DFT results

DFT (r2SCAN) run on diffusion of the Ni vacancy along the coincidence interface of NiAl(110) with Ta-terminated WC-type TaN(0001), 13:20 coincidence cell, rotation angle 16.1°, TaN strained by 1.5% and -0.6% (remark: this method missed its lab check; an idealized interface; may depend on the cell's width) finished: migration energy along [001] = 2.60 eV, migration energy along [1-10] = 2.60 eV, migration barrier along the easiest direction, referenced to bulk = -0.20 eV, migration barrier in the easiest direction minus the bulk's, plus the segregation energy = -0.69 eV
a collision-limit estimate on PBE0-D3(BJ) run on gas-phase reaction [BeMe2]2 → 2 BeMe2 (remark: not checked against measurements) finished: upper limit of log10 k∞ (k∞ in s⁻¹) at 200 °C = 8.6, upper limit of log10 k∞ (k∞ in s⁻¹) at 300 °C = 10.1, upper limit of log10 k∞ (k∞ in s⁻¹) at 400 °C = 11.2
HSE06-D3(BJ)//r²SCAN+rVV10 run on amorphous SiO2 with a surface OH concentration of 4.1 × 10¹⁴ cm⁻², etch step (*O)SiF3 + HF(g) + H2O(g) → *OH + H2O(g) + SiF4(g) (HF breaking the last Si-O back bond, with H2O as the proton's relay; once the site has reacted with 2 HF), four-coordinate silicon site, initial bond distances 1.56, 1.57 and 1.57 Å to fluorine and 1.60 Å to oxygen, 1.45 nm² cell (remark: not checked against measurements; one patch of a glass that a learned potential made; one site of one small amorphous model; the surface is metastable, as it has a lower form) finished: ΔEco-ads of the two molecules prior to reaction (negative means binding) = -1.09 eV, reaction energy from the separated reactants to the separated products = -0.16 eV, energy of the adsorbed products relative to the separated reactants, before desorption = -0.76 eV, E_des,total (both gaseous products) = 0.60 eV
DFT (r2SCAN) run on TaSi2 (P6222), vacancy-assisted silver migration, Si sublattice, paired with V_Si, rich limits at the elemental references or the onset of spontaneous vacancy formation, other compounds not considered (remark: this method missed its lab check; diffusion in real samples may be far faster) finished: activation energy of diffusion with equilibrium vacancies, Ta-rich = 2.22 eV, activation energy of diffusion with equilibrium vacancies, Si-rich = 2.91 eV